DFT results

| formula | system | method | remark | adsorption energy of the intact molecule, negative when bound [eV] |
|---|---|---|---|---|
| amorphous SiO$_{2}$ with 4.1 OH/nm² | AlCl3 adsorbed on a full inhibitor layer of (dimethylamino)trimethylsilane (bound by SiMe3(NMe2) + H* → SiC3H9* + C2H7N; 2.8 per nm²), less one molecule per cell,, 1.45 nm² supercell | optB88-vdW//r2SCAN+rVV10 | not checked against measurements; one patch of a glass that a learned potential made; the slab has a lower form | -1.48 |
| bare W(110) surface | tetrakis(dimethylamido)hafnium adsorbed on a full inhibitor layer of aniline (bound by aniline → C6H6N* + ½ H2; 2.0 per nm²), 1.48 nm² supercell | rev-vdW-DF2//r2SCAN+rVV10 | not checked against measurements; its electronic state is in doubt | -0.84 |
| a-Si$_{3}$N$_{4}$ slab terminated by NH$_{2}$ (4.3 nm⁻²) and NH (4.3 nm⁻²) | tricarbonyl(trimethylenemethane)ruthenium adsorbed on a full inhibitor layer of trichloro(propyl)silane (bound by Si(nPr)Cl3 + H* → SiC3H7Cl2* + HCl; 2.6 per nm²), less one molecule per cell,, 1.16 nm² supercell | rev-vdW-DF2//r2SCAN+rVV10 | not checked against measurements; one patch of a glass that a learned potential made; the slab has a lower form | -0.44 |
| bare Ru(0001) surface | tricarbonyl(1,3-cyclohexadiene)ruthenium adsorbed on a full inhibitor layer of bis(dimethylamino)dimethylsilane (bound by SiMe2(NMe2)2 → SiC6H17N2* + ½ H2; 1.9 per nm²), 1.57 nm² supercell | optB88-vdW//r2SCAN+rVV10 | not checked against measurements; it binds more strongly between the inhibitors | -0.72 |
| amorphous HfO$_{2}$ with 6.7 OH/nm² | MoO2Br2 adsorbed, 1.19 nm² supercell | r2SCAN+rVV10 | not checked against measurements; one patch of a glass that a learned potential made | -2.01 |
| clean TiN(100) | tricarbonyl(trimethylenemethane)ruthenium adsorbed on a full inhibitor layer of 1,2,4-triazole (bound by triazole → C2H2N3* + ½ H2; 5.6 per nm²), 1.78 nm² supercell | optB88-vdW//r2SCAN+rVV10 | not checked against measurements | -0.74 |